CuIn (100) (I4/m, tetragonal), film thickness 14.1 Å by r²SCAN => work function Φ 4.2 eV
Ca6Sn2O (Fm-3m), (111) surface, 5.6 Å film by HSE (remark: doubtful) => work function Φ 3.2 eV
TiMoSeTe₃ (C2/m, monoclinic), two-dimensional structure, 1-layer by DFT-LDA (remark: doubtful) => work function Φ 5.3 eV
Ti₂NbIn (110) (Fm3̄m, cubic), film thickness 9.2 Å by HSE => work function Φ 4.3 eV
SrTcO₃ (001) (C2/m, monoclinic), film thickness 12.3 Å by r2SCAN+D3(BJ)-ATM => work function Φ 3.9 eV
LaPtGe3 (P2/m), (100) surface, 8.5 Å film by r²SCAN => work function Φ 4.2 eV
tetragonal GeP (110), film thickness 7.5 Å by HISS => work function Φ 4.8 eV
Hf₂Ni₂Zn₃ (100) (C2/m, monoclinic), film thickness 8.2 Å by optPBE-vdW => work function Φ 4.0 eV
Co₂PtNi₄ (100) (Imm2, orthorhombic), film thickness 5.1 Å by r²SCAN => work function Φ 4.6 eV
ordered W₀.₅Mo₀.₅Si (110) (P4mm, tetragonal), film thickness 8.9 Å by HSEsol => work function Φ 4.6 eV
ordered HfSb₀.₂₅As₀.₂₅P₀.₅ (112̄0) (P6̄m2, hexagonal), film thickness 3.7 Å by HSE => work function Φ 4.6 eV
Ru₃Ga₂Al, (010) slab, slab thickness ca. 13 Å, Miller indices {110} in the underlying cubic lattice, Si substitution at the outermost Ga positions by WC => work function Φ 4.7 eV
SrAu2Al2 (I4/mmm), (100) surface, 8.6 Å film by rev-vdW-DF2 => work function Φ 3.9 eV
HfTiV2Se8, sheet by r²SCAN (remark: doubtful) => work function Φ 5.5 eV
Hf₂Zr₂N₃ (001) (C2/m, monoclinic), film thickness 10.8 Å by r2SCAN+D3(BJ)-ATM => work function Φ 3.5 eV
Ti₂Co₂Pd (100) (P4/mbm, tetragonal), film thickness 6.7 Å by BEEF-vdW => work function Φ 4.1 eV
Cr₅Al (100) (Cmmm, orthorhombic), film thickness 8.2 Å by N12 (remark: doubtful) => work function Φ 4.5 eV
TaGeSb, (100) slab, film thickness ~7 Å, plane indexed on the ordered lattice, Zr replacing the outermost Ta atoms by HSE => work function Φ 3.9 eV
WSnS₄ (C2/m, monoclinic), two-dimensional structure, N = 2 layers by SCAN+rVV10 => work function Φ 6.1 eV
MoIr (110) (P4/mmm, tetragonal), film thickness 9.7 Å by HSE => work function Φ 4.6 eV
Ca₅Mg₄Y (110) (P4/mmm, tetragonal), film thickness 8.2 Å by r²SCAN => work function Φ 3.1 eV
ScZrInGa (110) (P4mm, tetragonal), film thickness 8.7 Å by WC => work function Φ 3.7 eV
CaPtAs (112̄0) (P6̄m2, hexagonal), film thickness 4.2 Å by MVS => work function Φ 4.1 eV
Ta4Mo (R-3m), (0001) surface, 14.1 Å film by DFT-LDA => work function Φ 3.9 eV